Simulation summary

[r2SCAN+D4] Li5BiO [F-43m], at 8 GPa: m_h* (harmonic average over directions) = 0.255 m_e